monoclinic CoSi<sub>3</sub>P<sub>3</sub> (P2<sub>1</sub>) was studied in r2SCAN meta-GGA, where its electronic permittivity by r2SCAN equals 16.31.